Task: estimate the DFT-r2SCAN result for Ti6SiAs2 (P-62m).
Answer: reflectance (450 nm) 43 %, reflectance (550 nm) 48 %, reflectance (633 nm) 64 % and reflectance (650 nm) 63 %

Task: estimate the DFT-r2SCAN result for antiperovskite InNi3N.
Answer: reflectance (450 nm) 39 %, reflectance (550 nm) 38 %, reflectance (633 nm) 34 % and reflectance (650 nm) 35 %

Q: What does DFT-r2SCAN give for ordered Hf0.5Zr1.5Zn (P4/mmm)?
A: The reflectance (450 nm) is 50 %, the reflectance (550 nm) is 54 %, the reflectance (633 nm) is 59 % and the reflectance (650 nm) is 59 %.

Q: What does DFT-r2SCAN give for CuRh4La2Sb3 (P-4m2)?
A: The reflectance (450 nm) is 47 %, the reflectance (550 nm) is 48 %, the reflectance (633 nm) is 49 % and the reflectance (650 nm) is 50 %.

Task: estimate the DFT-r2SCAN result for Cu5PtPd2 (I4/mmm).
Answer: reflectance (450 nm) 57 %, reflectance (550 nm) 62 %, reflectance (633 nm) 66 % and reflectance (650 nm) 67 %

Q: What does DFT-r2SCAN give for AlAu3Hf (Pm-3m)?
A: The reflectance (450 nm) is 37 %, the reflectance (550 nm) is 52 %, the reflectance (633 nm) is 63 % and the reflectance (650 nm) is 65 %.

Q: What does DFT-r2SCAN give for AlB2 (P6/mmm)?
A: The reflectance (450 nm) is 45 %, the reflectance (550 nm) is 55 %, the reflectance (633 nm) is 75 % and the reflectance (650 nm) is 79 %.

Q: What does DFT-r2SCAN give for Pt5Rh7 (C2/m)?
A: The reflectance (450 nm) is 77 %, the reflectance (550 nm) is 80 %, the reflectance (633 nm) is 81 % and the reflectance (650 nm) is 82 %.

Task: estimate the r2SCAN+rVV10 result for IrLa4Se3 (Cmmm).
Answer: reflectance (450 nm) 34 %, reflectance (550 nm) 23 %, reflectance (633 nm) 21 % and reflectance (650 nm) 21 %

Task: estimate the DFT-r2SCAN result for Ga6Zn6Mg (P6/mmm).
Answer: reflectance (450 nm) 87 %, reflectance (550 nm) 86 %, reflectance (633 nm) 86 % and reflectance (650 nm) 86 %

Q: What does DFT-r2SCAN give for Al2Cu (I4/mmm)?
A: The reflectance (450 nm) is 76 %, the reflectance (550 nm) is 74 %, the reflectance (633 nm) is 83 % and the reflectance (650 nm) is 84 %.

Q: What does DFT-r2SCAN give for InAuPtSc (F-43m)?
A: The reflectance (450 nm) is 34 %, the reflectance (550 nm) is 46 %, the reflectance (633 nm) is 69 % and the reflectance (650 nm) is 72 %.